AM05 gives Sr₃YAl₈ (P3m1) (lattice parameters set to Ca₃YAl₈ values) a near-Fermi-level density of states (DOS, window half-width ≈ 0.4 eV) of 0.534 states/eV per atom.

AM05 predicts that Ag₄Pb₂S₂Te₃Se (P1) has a near-Fermi-level density of states (DOS, window half-width ≈ 0.4 eV) of 0.592 states/eV per atom.

DFT-HSE06 predicts that Hf₄NbVC₆ (C2/m) has a near-Fermi-level density of states (DOS, window half-width ≈ 0.4 eV) of 0.232 states/eV per atom.

DFT-PBEsol predicts that InGa5NPSb4 (Pmm2) has a near-Fermi-level density of states (DOS, window half-width ≈ 0.4 eV) of 0.085 states/eV per atom, a polycrystalline shear modulus in the Voigt-Reuss-Hill approximation of 33.68 GPa, a polycrystalline Young's modulus (Hill) of 85.73 GPa, a maximum zone-centre phonon frequency ω_max of the modelled cell of 567.6 cm-1, a Poisson's ratio ν_H in the Hill approximation of 0.273 and a polycrystalline longitudinal sound velocity of 4.361 km s⁻¹.